DFT (r2SCAN) predicts that LaSnO (space group P4/nmm) has a crystallographic density Dx of 6.46 g/cm3, a signed distance to the hull of all other phases (positive above) of -65 meV per atom, an E_coh per atom of 5.69 eV atom⁻¹ and a total DOS at the Fermi energy of 0.20 per eV per atom.
DFT (r2SCAN) gives Mo₃Zn₂AlN (space group Fd-3m) a crystallographic density Dx of 8.51 g/cm3, an E_coh per atom of 4.32 eV atom⁻¹ and a total DOS at the Fermi energy of 0.186 per eV per atom.
DFT (r2SCAN) predicts that Ca₁₉Ag₈N₇ (space group Fm-3m) has a crystallographic density Dx of 3.77 g/cm3, a signed distance to the hull of all other phases (positive above) of 54 meV per atom, an E_coh per atom of 3.44 eV atom⁻¹ and a total DOS at the Fermi energy of 0.55 per eV per atom.
DFT (r2SCAN) gives BaAg₂S₂ (space group P-3m1) a crystallographic density Dx of 5.75 g/cm3, a signed distance to the hull of all other phases (positive above) of 19 meV per atom and an E_coh per atom of 3.79 eV atom⁻¹.
DFT (r2SCAN) gives HfTi₂N₂ (space group Immm) a crystallographic density Dx of 8.14 g/cm3, a signed distance to the hull of all other phases (positive above) of -12 meV per atom and a total DOS at the Fermi energy of 0.40 per eV per atom.
r2SCAN+rVV10 predicts that AgMgGaSe₃ (space group C222₁) has a crystallographic density Dx of 4.87 g/cm3, a signed distance to the hull of all other phases (positive above) of 16 meV per atom and an E_coh per atom of 3.51 eV atom⁻¹.
DFT (r2SCAN) predicts that Mn₂Fe₃Ge (space group I4₁/amd) has a crystallographic density Dx of 7.61 g/cm3, a signed distance to the hull of all other phases (positive above) of 95 meV per atom, an E_coh per atom of 4.06 eV atom⁻¹ and a total DOS at the Fermi energy of 0.51 per eV per atom.
DFT (r2SCAN) predicts that V₇Cr (space group I4/mmm) has a crystallographic density Dx of 6.52 g/cm3, an E_coh per atom of 4.51 eV atom⁻¹ and a total DOS at the Fermi energy of 1.50 per eV per atom.
DFT (r2SCAN) predicts that Tb₅Ge₃C (space group P-31m) (without spin polarization) has a crystallographic density Dx of 8.09 g/cm3 and a total DOS at the Fermi energy of 0.536 per eV per atom.
r2SCAN+rVV10 predicts that TlPb₄Se₅ (space group I4/mmm) has a crystallographic density Dx of 8.30 g/cm3, a signed distance to the hull of all other phases (positive above) of 14 meV per atom, an E_coh per atom of 3.42 eV atom⁻¹ and a total DOS at the Fermi energy of 0.17 per eV per atom.
r2SCAN+rVV10 gives La₄BrCl₃ (space group R-3m) a crystallographic density Dx of 5.96 g/cm3, an E_coh per atom of 4.63 eV atom⁻¹ and a total DOS at the Fermi energy of 0.483 per eV per atom.
DFT (r2SCAN) gives La₃Zn₄Ga₄ (space group Immm) a crystallographic density Dx of 6.61 g/cm3, a signed distance to the hull of all other phases (positive above) of 18 meV per atom, an E_coh per atom of 3.24 eV atom⁻¹ and a total DOS at the Fermi energy of 0.52 per eV per atom.
r2SCANh gives Sr₂₄W₇AsO₄₈ (space group P-1) a crystallographic density Dx of 6.22 g/cm3.
rVV10 predicts that β-gallium(II) sulfide has a crystallographic density Dx of 3.77 g/cm3 and a signed distance to the hull of all other phases (positive above) of -93 meV per atom. In experiments on it, the density is 3.86 g/cm³ (hexagonal (lamellar)).
DFT (r2SCAN) predicts that Pd4Ag5 (space group I4/mmm) has a crystallographic density Dx of 11.04 g/cm3, a signed distance to the hull of all other phases (positive above) of 5 meV per atom, an E_coh per atom of 3.49 eV atom⁻¹ and a total DOS at the Fermi energy of 0.29 per eV per atom.
r2SCAN+rVV10 predicts that Tl3NbTe4 (space group I-43m) has a crystallographic density Dx of 7.13 g/cm3, a signed distance to the hull of all other phases (positive above) of 36 meV per atom and an E_coh per atom of 3.36 eV atom⁻¹.